Calculated properties

Q: What does HSE12 give for a (001) film of Au3Ga2Al (about 10 Å thick ({001} on the underlying tetragonal axes), with Cu for the outermost Au)?
A: The work function is 3.91 eV.

Q: What does HSEsol+SOC give for the (100) surface of YTaGe (P4/nmm) (10.0 Å film)?
A: The computed band gap is 0.00 eV.

Task: estimate the SOGGA result for the (100) surface of Bi2O2S (Pnnm) (7.6 Å film).
Answer: ionization potential 4.93 eV

Task: estimate the GGA-PBEsol result for a neutral Cr antisite on the Ti site in Ti2CrCN2 (Immm) (30-atom cell, μi = μi(pure element)) (remark: doubtful).
Answer: defect formation energy 2.52 eV